Simulation summary

According to DFT (r2SCAN), orthorhombic La2CuGa in Amm2 has an intrinsic resistivity at 300 K of 82 μΩ cm. At the r2SCAN+rVV10, for the best-conducting or the mean polarisation level, orthorhombic Ba2InPb in Amm2 (remark: above a zero of ε1 at 0.67 eV that is too damped to count) shows a lowest plasmon energy (best-conducting or mean polarization) of 9.60 eV.